Calculated properties

compound; symmetry; case; functional; remark; result
Pt9Sn2Bi; P4/mmm, No. 123; -; HSE06; -; D(E) averaged from about 0.4 eV below to about 0.4 eV above EF 0.303 states/eV per atom
ordered MgAs0.75P1.25; P1, No. 1; -; PBEsol; -; "mean high-frequency relative permittivity 8.342; n_avg (long-wavelength limit, mean over directions) 2.888"
LiNbO2; P63/mmc; Ge substituting for Li, 1 in 8; TM; doubtful: it includes the strain energy of another functional's geometry; ΔE_sub 6.57 eV
NbPd14Au; P4/mmm, No. 123; -; HSE12; -; D(E) averaged from about 0.4 eV below to about 0.4 eV above EF 0.572 states/eV per atom
NbAu2(001) surface; Cmcm, No. 63; slab thickness = 7.2 Å; LDA; -; D(E) averaged from about 0.2 eV below to about 0.2 eV above EF 0.710 states/eV per atom
σ-Ni2P2O7; P21/c; -; LDA; not the ground state; net magnetic moment μ 0.36 μB per atom
Nb4VC2N3; Amm2, No. 38; neutral Nb monovacancy (site 2 of 4), 50-atom cell, μi = μi(pure element); r2SCAN+SOC; doubtful: it includes the strain energy of another functional's geometry; defect formation energy 3.05 eV
MoRu5Co; P3m1, No. 156; substitutional Cu impurity at the Ru site (site 4 of 10), 10% Cu substitution; r2SCAN; -; "D(E) averaged from about 0.4 eV below to about 0.4 eV above EF 0.944 states/eV per atom; spin polarisation in the vicinity of the Fermi level -4.07 %; net magnetic moment of the simulation cell (spin only) 3.101 μ_B; largest atomic spin magnetic moment 1.770 μ_B"
Hf2TiNi4Si4; Immm; -; TM; -; D(E) averaged from about 0.4 eV below to about 0.4 eV above EF 0.420 states/eV per atom
SrV3O7; Pmmn, No. 59; substitutional P impurity at the O site (2-fold site), 1/28 substitution; r2SCAN; -; ΔE_sub 5.35 eV
TaCoNi; I4mm; (100) surface, 4.7 Å film; PBEsol+SOC; -; net magnetic moment μ 0.22 μB per atom
ZrPtSSe3; Pm, No. 6; neutral S-on-Pt antisite, 24-atom cell, μi = μi(pure element); vdW-DF-cx; doubtful: it includes the strain energy of another functional's geometry; defect formation energy 2.01 eV
CdSnHg2Se4; Pmn21, No. 31; -; r2SCAN; -; mean atomic volume 31.2 A^3/atom
La2Zr2O5Te2(101) surface; I4/mmm, No. 139; slab thickness = 8.1 Å; N12; doubtful: it includes the strain energy of another functional's geometry; E_surf 0.65 J/m²
KNa2P; Fm-3m, No. 225; -; LDA; doubtful: it includes the strain energy of another functional's geometry; formation energy -0.37 eV/atom
1T-platinum disulphide; P-3m1, No. 164; substitutional Ta impurity at the Pt site, 1/9 substitution; rev-vdW-DF2; -; ΔE_sub -0.93 eV
NiGe4; P4/nbm, No. 125; -; r2SCAN; "doubtful; without LO-TO splitting"; highest phonon wavenumber at q = 0 (without LO–TO splitting) 228 cm⁻¹
Nb3ReSe8; Cm; sheet, 1 layer; r2SCAN+D3(BJ); -; "mean NN distance 2.562 Å; out-of-plane distance between the outermost atoms 3.365 Å; lattice parameter along the a axis 3.399 Å; b 11.78 Å"
PuB12 (plutonium dodecaboride); Fm-3m, No. 225; -; PBEsol+SOC; -; "D(E) averaged from about 0.4 eV below to about 0.4 eV above EF 0.264 states/eV per atom; largest atomic spin magnetic moment 3.758 μ_B; highest atom-resolved orbital moment mL in absolute value 1.494 μ_B"
ordered HgSe0.2Te0.8(100) surface; I-4, No. 82; slab thickness = 15.3 Å; PBEsol; -; E_surf 0.28 J/m²
Co3GaAl2(110) surface; P4/mmm, No. 123; slab thickness = 6.0 Å; MACE-MPA-0 (machine-learned potential); -; E_surf 1.86 J/m²
Ga4TaNb3O16; C2, No. 5; -; SG4; doubtful; hole effective mass (harmonic mean over directions) 2.142 mₑ
Mg3Ni2In2(11-20) surface; R-3m, No. 166; slab thickness = 11.2 Å; rev-vdW-DF2; doubtful: it includes the strain energy of another functional's geometry; E_surf 1.07 J/m²
CdAt2; R-3m, No. 166; atomically thin sheet, 3L; LAK; -; valence band maximum below the vacuum level 5.89 eV
BaCuCrTe3; P21/m, No. 11; -; MACE-MPA-0 (machine-learned potential); without LO-TO splitting; highest phonon wavenumber at q = 0 (without LO–TO splitting) 206 cm⁻¹
TiTa4NbC6; P3m1, No. 156; neutral C monovacancy (site 1 of 6), 48-atom cell, μi = μi(pure element); PBEsol; doubtful; defect formation energy 0.72 eV
Hg2MgO3; Cmc21, No. 36; -; HSE06; -; calculated bandgap energy 0.90 eV
CsTlTcFCl5; Imm2, No. 44; -; mBEEF; doubtful: the average over energy may be far from the value at the Fermi level itself, and can even change the other way; D(E) averaged from about 0.4 eV below to about 0.4 eV above EF 0.880 states/eV per atom
TaMn4Ru; F-43m; Ag substituting for Ru, 1 in 4; r2SCAN; -; "lattice parameter along the a axis 6.654 Å; ⟨d⟩ from the doped site to its 16 NNs 2.799 Å; lattice volume change on a per-atom basis 0.943 %"
Zn3TeS2; Cmc21; -; PET-OMAD-S (machine-learned potential); -; mean atomic volume 21.8 A^3/atom
YRuZn2; I4/mmm, No. 139; -; r2SCAN; -; D(E) averaged from about 0.4 eV below to about 0.4 eV above EF 0.352 states/eV per atom
TlAlI4; P21/c, No. 14; neutral Al-on-Tl antisite, 24-atom cell, μi = μi(pure element); PBEsol; -; defect formation energy 1.53 eV